Q: What does r²SCAN+D3(BJ) give for barium cuprate (Cmcm)?
A: The calculated bandgap energy is 0.62 eV.

Task: estimate the DD-RSH-CAM result for Ba2CdO3 (C2/c).
Answer: calculated bandgap energy 4.61 eV

Task: estimate the PBEsol result for KRb₃F₈ (Immm).
Answer: calculated bandgap energy 0.00 eV

Q: What does PBEsol give for Rb₃NaAuICl₂ (Pm)?
A: The calculated bandgap energy is 3.01 eV.

Q: What does HSE06 give for AgSe (C2/m)?
A: The calculated bandgap energy is 0.00 eV.

Task: estimate the HSE12s result for moganite (silica) (C2/c) (-1.5% (100) biaxial strain).
Answer: calculated bandgap energy 8.16 eV
Experimentally, unstrained SiO2 (quartz, P3121) has a band gap of 9.0 eV (approximate).

Task: estimate the LAK result for Pt2Pd3 (I4/mmm) (+1.5% biaxial strain in the (110) plane).
Answer: calculated bandgap energy 0.00 eV

Q: What does PBEsol0 give for KTaO3 (Pm-3m)?
A: The calculated bandgap energy is 4.22 eV.
In experiments on it, the band gap is 3.5 eV (perovskite).